DFT results

Compound  Symmetry  Functional  Heat of formation [eV/atom]
Al1 Ga1 P2  P3m1, No. 156  PBEsol  -0.49